Simulation summary

Calculations on the (100) surface of alpha-MgH2 (P42/mnm) (13.5 Å film) with PBE+D3 yield an electron affinity (EA) of 2.7 eV.
Calculations on a 2D form of SnBiSbSe4 (R3m) (2 monolayers) with r²SCAN+rVV10 (remark: doubtful) yield an electron affinity (EA) of 5.0 eV.
Calculations on Ba2ZnO3(001) (C2/c) (film thickness 12.4 Å) with revTPSS yield an electron affinity (EA) of 1.5 eV.
Experiment gives GaN (P63mc) an electron affinity of 4.1 eV. Calculations on cubic GaN(110) (film thickness 6.4 Å) with PBE yield an electron affinity (EA) of 4.3 eV.
Calculations on tetragonal SiS2(110) (film thickness 11.4 Å) with PBE0@PBE yield an electron affinity (EA) of 3.6 eV.
With PBE+D3(BJ), we obtain for a 2D form of MoSTe (Cm) (2 monolayers) an electron affinity (EA) of 4.0 eV.
Calculations on a 2D form of GeCrTe3 (R-3) (1 ML) with rev-vdW-DF2 yield an electron affinity (EA) of 4.8 eV.
Calculations on a 2D form of ordered In0.5Ga0.5Se (P6_3mc) (4 monolayers) with HSE06@PBE (remark: doubtful) yield an electron affinity (EA) of 4.2 eV.
With HSE06@PBE, we obtain for beta-NaS(11-20) (film thickness 6.8 Å) an electron affinity (EA) of 2.5 eV.
With PW91, we obtain for Ga2Al3P3As2(100) (Imm2) (film thickness 5.9 Å) an electron affinity (EA) of 5.0 eV.
Calculations on the (100) surface of MgHg2Te3 (I-4m2) (4.6 Å film) with r2SCAN yield an electron affinity (EA) of 3.7 eV.
With LDA, we obtain for a 2D form of alpha-PbO (2 monolayers) an electron affinity (EA) of 2.7 eV.
Calculations on KAg2AsO4(100) (I-42m) (film thickness 5.9 Å) with revPBE+D3(BJ) yield an electron affinity (EA) of 4.1 eV.
As measured, CdS (P63mc) has an electron affinity of 4.5 eV. With PBE, we obtain for the (10-10) surface of wurtzite CdS (P63mc) (10.7 Å film) an electron affinity (EA) of 4.4 eV.
With PBE, we obtain for GeO2(001) (C2/m) (film thickness 12.8 Å) an electron affinity (EA) of 5.8 eV.
With PBE, we obtain for M'-YTaO4(010) (P2/c) (film thickness 5.4 Å) an electron affinity (EA) of 3.0 eV.
With TPSS, we obtain for rock-salt KF(001) (film thickness 13.5 Å) an electron affinity (EA) of 0.6 eV.
With PBEsol, we obtain for ordered AlP0.6Sb0.4(100) (I-4m2) (film thickness 4.1 Å) an electron affinity (EA) of 3.8 eV.
Calculations on BiSb(11-20) (R3m) (film thickness 11.1 Å) with PBEsol yield an electron affinity (EA) of 4.3 eV.
Calculations on a sheet of MoSeTe (R3m) (3 layers) with HSE06@PBE (remark: doubtful) yield an electron affinity (EA) of 3.1 eV.
With SCAN, we obtain for a 2D form of ordered Sn0.5Ge0.5Se (Pmc2_1) (3 monolayers) (remark: doubtful) an electron affinity (EA) of 4.3 eV.
With r²SCAN+rVV10, we obtain for a 2D form of GeSn2S3Se3 (Cm) (2 monolayers) (remark: doubtful) an electron affinity (EA) of 5.3 eV.
With LDA, we obtain for InGaZnO4(11-20) (R3m) (film thickness 4.9 Å) (remark: doubtful: the cells may differ in a second way, such as a distortion that only some of them made, so their differences needn't come from the stated change) an electron affinity (EA) of 4.9 eV.
With r2SCAN, we obtain for the (010) surface of Al3Ga3As4Sb2 (Cm) (18.8 Å film) an electron affinity (EA) of 4.1 eV.